Computed values

HSE06+TS (on r2SCAN+rVV10's structures) predicts that Pb2Mn3O8 in C2/m (scheme: MBD-FI, parts: layers) has a HSE06+TS exfoliation energy of 39.07 meV/Å².